Crystal, Theory, Remark, Result
"a single Pt adatom on Si(100)-(2×1), with one Cl on each dimer atom", r2SCAN+rVV10, "the adatom is metastable, as it's lower once it enters or rearranges the surface", distance to the nearest Si atom (at its lowest site) 2.25 Å; height above the clean surface's outermost atom (at its lowest site) -0.77 Å; Bader charge (at its lowest site) -1.14 e; magnitude of its Hirshfeld spin moment (at its lowest site) 0.00 μB
"single H adatom on bare CoSi2(111), ending in a Si-Co-Si trilayer", r2SCAN+rVV10, -, distance to the nearest Si atom (at the easiest hop's saddle) 1.51 Å; height above the clean surface's outermost atom (at the easiest hop's saddle) 1.32 Å; Bader charge (at the easiest hop's saddle) -0.60 e; magnitude of its Hirshfeld spin moment (at the easiest hop's saddle) 0.00 μB